Calculated properties

the gas-phase electron-impact dissociative ionization e + HfI4 → HfI3⁺ + I + 2e was studied in PBE0-D3(BJ)//ωB97X-D3(BJ) (remark: not checked against measurements), where its reaction threshold energy from thermochemistry at 0 K equals 10.98 eV. F⁻ production by DEA to gas-phase SiF3(NH2) with SiF2(NH2) as the neutral fragment was studied in ωB97M-V//ωB97X-D3(BJ) (remark: not checked against measurements), where its reaction threshold energy from thermochemistry at 0 K equals 3.71 eV. Within CCSD(T)//ωB97X-D3(BJ), the gas-phase ion-pair formation e⁻ + CH3F → CH3⁺ + F⁻ + e⁻ (remark: not checked against measurements) is found to have a reaction threshold energy from thermochemistry at 0 K of 11.13 eV. dissociative electron ionisation of isolated Rh(CO)(NH3) (products: Rh(NH3), CO⁺, 2 e⁻) was studied in PBE0-D3(BJ)//ωB97X-D3(BJ) (remark: not checked against measurements), where its reaction threshold energy from thermochemistry at 0 K equals 16.75 eV. dissociative electron attachment to gas-phase COBr2 yielding CBr2⁻ + O was studied in ωB97M-V//ωB97X-D3(BJ) (remark: not checked against measurements), where its reaction threshold energy from thermochemistry at 0 K equals 5.42 eV. the gas-phase dissociative ionization e⁻ + HfF4(NHMe2) → HfF4 + HNMe2⁺ + 2 e⁻ was studied in B2GP-PLYP-D3(BJ)//ωB97X-D3(BJ) (remark: not checked against measurements), where its reaction threshold energy from thermochemistry at 0 K equals 9.45 eV. the gas-phase dissociative ionization e⁻ + GeMeCl → GeCl⁺ + CH3 + 2 e⁻ was studied in CCSD(T)//ωB97X-D3(BJ) (remark: not checked against measurements), where its reaction threshold energy from thermochemistry at 0 K equals 10.09 eV. the gas-phase dissociative ionization e⁻ + SbHMe → SbH + CH3⁺ + 2 e⁻ was studied in r2SCAN-D4//ωB97X-D3(BJ) (remark: not checked against measurements), where its reaction threshold energy from thermochemistry at 0 K equals 12.20 eV. the process Al(GeH3)Cl2(g) + e⁻ → Al(GeH3)Cl(g) + Cl⁺(g) + 2e⁻ was studied in PBE0-D3(BJ)//ωB97X-D3(BJ) (remark: not checked against measurements), where its reaction threshold energy from thermochemistry at 0 K equals 17.82 eV. Within B2GP-PLYP-D3(BJ)//ωB97X-D3(BJ), dissociative electron ionisation of isolated Co(CO)2(NO)(PH3) (products: Co(CO)2(NO), PH3⁺, 2 e⁻) (remark: not checked against measurements) is found to have a reaction threshold energy from thermochemistry at 0 K of 11.15 eV. the reaction MoCl(OH)(g) + e⁻ → MoCl⁻(g) + OH(g) was studied in r2SCAN-D4//ωB97X-D3(BJ) (remark: not checked against measurements; a ground state's spin is unsure), where its reaction threshold energy from thermochemistry at 0 K equals 2.83 eV. the process SiH3(SH)(g) + e⁻ → SiH2(SH)(g) + H⁺(g) + 2e⁻ was studied in PBE0-D3(BJ)//ωB97X-D3(BJ) (remark: not checked against measurements), where its reaction threshold energy from thermochemistry at 0 K equals 17.24 eV. Within r2SCAN-D4//ωB97X-D3(BJ), the gas-phase dissociative ionization e⁻ + NEt → C2H5⁺ + N + 2 e⁻ (parent molecule: ethylnitrene) (remark: not checked against measurements) is found to have a reaction threshold energy from thermochemistry at 0 K of 11.36 eV. the gas-phase ion-pair formation e⁻ + Co(iPr-amd) → Co⁻ + iPr-amd⁺ (rearranged) + e⁻ (iPr-amd: N,N'-diisopropylacetamidinato) was studied in B2GP-PLYP-D3(BJ)//ωB97X-D3(BJ) (remark: not checked against measurements; spin-contaminated; an electronic state is unsure), where its reaction threshold energy from thermochemistry at 0 K equals 7.18 eV. Within PBE0-D3(BJ)//ωB97X-D3(BJ), Cl⁻ production by DEA to gas-phase HfHCl with HfH as the neutral fragment (remark: not checked against measurements) is found to have a reaction threshold energy from thermochemistry at 0 K of 1.73 eV. Within B2GP-PLYP-D3(BJ)//ωB97X-D3(BJ), dissociative electron attachment to gas-phase SiF2ClI yielding SiFClI⁻ + F (remark: not checked against measurements) is found to have a reaction threshold energy from thermochemistry at 0 K of 3.62 eV. the gas-phase dissociative ionization e⁻ + PtMe3 → PtMe2⁺ + CH3 + 2 e⁻ was studied in ωB97M-V//ωB97X-D3(BJ) (remark: not checked against measurements), where its reaction threshold energy from thermochemistry at 0 K equals 9.60 eV. the gas-phase ion-pair formation e⁻ + SiH2(NH2) → SiH(NH2)⁺ + H⁻ + e⁻ was studied in CCSD(T)//ωB97X-D3(BJ) (remark: not checked against measurements), where its reaction threshold energy from thermochemistry at 0 K equals 9.92 eV. dissociative electron attachment to gas-phase AlOI yielding AlI⁻ + O was studied in ωB97M-V//ωB97X-D3(BJ) (remark: not checked against measurements), where its reaction threshold energy from thermochemistry at 0 K equals 3.93 eV. dissociative electron attachment to gas-phase CF2BrI yielding CF2Br⁻ + I was studied in ωB97M-V//ωB97X-D3(BJ) (remark: not checked against measurements), where its reaction threshold energy from thermochemistry at 0 K equals -0.31 eV. the gas-phase dissociative electron attachment e⁻ + B(iPr)Cl2 → BCl2 + iPr⁻ was studied in ωB97M-V//ωB97X-D3(BJ) (remark: not checked against measurements), where its reaction threshold energy from thermochemistry at 0 K equals 4.58 eV. the gas-phase dissociative electron attachment e⁻ + GeCl3(dmp) → GeCl3 + dmp⁻ (dmp: 3-dimethylaminopropyl) was studied in B2GP-PLYP-D3(BJ)//ωB97X-D3(BJ) (remark: not checked against measurements), where its reaction threshold energy from thermochemistry at 0 K equals 3.51 eV. the gas-phase dissociative electron attachment e⁻ + TiF(NMe2) → TiF + NMe2⁻ was studied in CCSD(T)//ωB97X-D3(BJ) (remark: not checked against measurements), where its reaction threshold energy from thermochemistry at 0 K equals 3.28 eV. the gas-phase ion-pair formation e⁻ + SnMe3(iPr) → SnMe2(iPr)⁺ + CH3⁻ + e⁻ was studied in r2SCAN-D4//ωB97X-D3(BJ) (remark: not checked against measurements), where its reaction threshold energy from thermochemistry at 0 K equals 9.09 eV.